Computed values

Formula	Symmetry	Case	Theory	Remark	Result
the reaction CH3N(CH)CH2* + O* → CH3N(CH)CH* + OH* on Mo(110)	-	-	rev-vdW-DF2	-	TS C···H distance (bond cleavage) 1.53 Å; d(H–O) at the transition state for the incipient bond 1.23 Å; modulus of the imaginary harmonic frequency of the transition structure on a rigid slab 1456 cm-1; net charge on the adsorbate at the saddle point (Bader partitioning) -1.87 e; zero-point energy contribution to the forward activation barrier -0.13 eV
dissociative electron capture by gaseous WF4(NH2) to form the WF4⁻ anion and neutral NH2	-	-	r2SCAN-D4//ωB97X-D3(BJ)	not checked against measurements	minimum energy thermochemically required for the reaction at 0 K 1.76 eV
tetragonal HfO2 in P42/nmc with Gd at 12.5% and Si at 6.25% of the cation sites and O vacancies at 3.12% of the O sites for charge neutrality	-	stress-free, one quasi-random Hf26Gd4Si2O62 cell	DFT-HSE06	the same calculation in r2SCAN+rVV10 missed its lab check; the tetragonal cell is distorted, and is tetragonal only on average	ε_r^S (static, mean) 24.4; ε_min^S (static, smallest principal value) 20.9; middle eigenvalue of the static dielectric tensor at fixed strain 25.5; largest principal static relative permittivity ε^S 26.8
Mo on Te's site beside a vacancy of Te across the layer in free-standing monolayer 2H-MoTe2	-	-	r2SCAN+rVV10	not checked against measurements	pairing energy for neutral defects (isolated defects minus complex) 0.72 eV
Al(iPr-amd)(CH3)2 adsorbed on Cu(111)	-	iPr-amd: N,N'-diisopropylacetamidinate	optB88-vdW//rev-vdW-DF2	the same calculation in rev-vdW-DF2 missed its lab check	adsorption energy E_ads (negative = bound) -1.18 eV; formation energy referenced to solid Al and gas-phase CH4, NH3 and H2 5.18 eV
the reaction CoH* + H* → Co* + H2* on Si-terminated CoSi2(111)	-	-	r2SCAN+rVV10//rev-vdW-DF2	the same calculation in rev-vdW-DF2 missed its lab check; probably too high; only an estimate, as no saddle converged	activation energy relative to the separately adsorbed reactants 0.56 eV
bixbyite In2O3	Ia-3	Be on In's site, C2-symmetric In site, charge -1, Be relaxed off the site, no free-carrier scattering, 1e20 defects/cm³	r2SCAN + T-matrix and Boltzmann transport	this method missed its lab check on dopants that give free carriers; the defect's scattering is probably a little low	κ_L (300 K, boundary MFP 20 nm) 3.35 W/(m·K); κ_L (300 K, boundary MFP 100 nm) 5.41 W/(m·K); κ_L (300 K, boundary MFP 1000 nm) 8.98 W/(m·K)
first intermediate in the aqueous cleavage of the Ti-N bond of Ti(OH)3-NHTi(OH)3 (a cluster model of the oxidised surface of a nitride of Ti) by Cl⁻	-	3 further explicit waters, etchant at 1 mol/L, a path on which the metal first binds the new group; at this point: with the bond whole and a new group other than water on the metal	B3LYP-D4/C-PCM	-	distance between the central Ti and the leaving N 1.930 Å; Ti–Cl distance to the incoming group 2.702 Å; ∠(new bond, bond to LG) 86 degrees